BaIr₂Sn₅ (Immm)
functional: MACE-MPA-0 (machine-learned potential)
VRH shear modulus G: 16.05 GPa
polycrystalline Young's modulus (Hill): 44.40 GPa
Poisson's ratio (Hill): 0.384
polycrystalline longitudinal sound velocity: 3.043 km s⁻¹
polycrystalline shear wave velocity: 1.322 km s⁻¹
Debye temperature from elastic constants: 151.6 K

CsICl₆ (R3̄)
functional: PET-MAD-S 1.6 (machine-learned potential)
VRH shear modulus G: 5.55 GPa
polycrystalline Young's modulus (Hill): 13.94 GPa
elastic tensor component C11: 15.74 GPa
elastic tensor component C12: 5.16 GPa
elastic tensor component C13: 5.19 GPa
elastic tensor component C33: 24.47 GPa